Calculations on rhombohedral LaPdPtAl in R3m with r2SCAN meta-GGA yield a mean Bader effective charge Q_B of La of 1.60 e, a mean Bader effective charge Q_B of Pd of -1.25 e, a mean Bader effective charge Q_B of Pt of -2.06 e and a mean Bader effective charge Q_B of Al of 1.71 e.
With r²SCAN+rVV10, we obtain for monoclinic C12H15BrN2O2 in P21/m a volume of 9 A^3/atom.
Calculations on HfTiC2 in R-3m with r2SCAN meta-GGA yield a shortest Ti–C distance of 2.21 Å and a shortest Hf–C distance of 2.28 Å.
Calculations on Ba2Zn2I in R-3m with r²SCAN+rVV10 yield a R at λ = 450 nm of 20 %, a R at λ = 550 nm of 44 %, a R at λ = 633 nm of 44 % and a R at λ = 650 nm of 46 %.
Calculations on monoclinic Ni3Ti3Te2O16 in Cm with r²SCAN+U yield an elastic tensor component C11 of 182 GPa, an elastic tensor component C12 of 73.4 GPa, an elastic tensor component C13 of 80.5 GPa, an elastic tensor component C22 of 242 GPa, an elastic tensor component C23 of 81.2 GPa and an elastic tensor component C33 of 219 GPa.
Calculations on YPd2Sb2 in P4/nmm with r2SCAN meta-GGA yield an average Bader volume of Y of 17.8 Å³, an average Bader volume of Pd of 21.5 Å³ and an average Bader volume of Sb of 24.8 Å³.
With r2SCAN meta-GGA, we obtain for tetragonal Li2SrGeS4 in I-42m a m_e* (DOS) of 0.45 m0, a N_c at 300 K of 7.7e+18 cm⁻³, an energy separation between the two lowest conduction bands of 2.08 eV, a hole effective mass m_h* of 0.93 m0, a hole DOS effective mass of 0.91 m0 and a N_v at 300 K of 2.2e+19 cm⁻³.
Calculations on tetragonal Sc4Ag3Ga in P4/mmm with r2SCAN meta-GGA yield a spectral width of the hyperbolic regime of 0.00 eV and a mean imaginary dielectric constant ε₂ due to interband transitions at wavelengths of 800 to 2500 nm of 24.
With r2SCAN meta-GGA, we obtain for tetragonal CaTi4O9 in P4/n an average Bader volume of Ca of 11.4 Å³, an average Bader volume of Ti of 7.8 Å³ and an average Bader volume of O of 14.2 Å³.
With r²SCAN+rVV10, we obtain for monoclinic Tl2SrUSe4 in P2/m a m_e* (DOS) of 2.3 m0, a N_c at 300 K of 9e+19 cm⁻³, an energy of the next same-spin conduction band above the lowest conduction band of 0.18 eV, a hole effective mass m_h* of 2.1 m0, a hole DOS effective mass of 3.2 m0 and a N_v at 300 K of 1.5e+20 cm⁻³.
Calculations on tetragonal Hf2Au in I4/mmm with r2SCAN meta-GGA yield a R at λ = 450 nm of 48 %, a R at λ = 550 nm of 51 %, a R at λ = 633 nm of 53 % and a R at λ = 650 nm of 53 %.
Calculations on orthorhombic Y3Zn8 in Immm with r2SCAN meta-GGA yield a nearest-neighbour Zn–Zn distance of 2.49 Å and a shortest Y–Zn distance of 3.05 Å.
Calculations on AlGeSe3 in P-31m with r²SCAN+rVV10 yield a volume of 23 A^3/atom.
Calculations on ZnInAlTe4 in I-4 with r²SCAN+rVV10 yield an electron effective mass of 0.33 m0.
Calculations on SrZn2 in Imma with r2SCAN meta-GGA yield an ω_p of 3.67 eV, a square root of the mean-square Fermi velocity of 4.76 ×10⁵ m/s, a figure of merit ρ_0λ of 20.3 ×10⁻¹⁶ Ω m², a lowest plasma frequency ω_p of 3.40 eV, an ω_p,max of 3.92 eV and a product of bulk resistivity and mean free path (ρ_0λ) along the optimal axis of 20.1 ×10⁻¹⁶ Ω m².
With r2SCAN meta-GGA, we obtain for rhombohedral Co3Ga3Ge in R-3m an occupation n_4s per Ge atom of 1.3, an occupied Ge 4s band center relative to the Fermi level of -9.79 eV, an occupation n_4p per Ge atom of 2.8 and an occupied Ge 4p band center relative to the Fermi level of -4.73 eV.
With r2SCAN meta-GGA, we obtain for triclinic Mn3S4 in P-1 an enthalpy of formation of -1.0 eV/atom.
Calculations on monoclinic K2Cd2O3 in P21/c with r2SCAN meta-GGA yield an elastic tensor component C46 of 2.4 GPa.
With r²SCAN+rVV10 shifted to the HSE06 gap, we obtain for monoclinic Li2GeAt4 in C2/m a calculated absorption threshold measured from the band-gap energy of 0.17 eV, an energy at which direct absorption first reaches 10 per micrometre of 2.68 eV, a direct optical absorption coefficient α at λ = 589 nm of 0.00 per μm and an ideal solar cell efficiency for a 0.5 μm thick absorber with direct absorption only of 17.3 %.
With r²SCAN+rVV10, we obtain for CdTe in I4/m a V_zz at the Cd nucleus of 10.1 ×10²¹ V/m², an EFG asymmetry parameter η at the Cd site of 0.16, a V_zz at the Te nucleus of -10.7 ×10²¹ V/m² and an EFG asymmetry parameter η at the Te site of 0.81.
With r²SCAN+U, we obtain for Mn2O3 in P-1 an effective hole mass 13° away from the [111] direction of 1.1 m0, a hole mass m_h at 12° off the b-axis of 2.9 m0 and an effective hole mass 14° away from the [10−1] direction of 5.1 m0.
With r2SCAN meta-GGA, we obtain for monoclinic Ca5LaN4 in C2/m a volume of 21 A^3/atom.
Calculations on monoclinic Cs2YThS4 in P2/m with r²SCAN+rVV10 yield a density of states at the Fermi energy including spin-orbit interaction of 0.42 per eV per atom.
Calculations on monoclinic Sc6InAl3 in P21/m with r2SCAN meta-GGA yield a net magnetization of 0.0 μ_B/atom.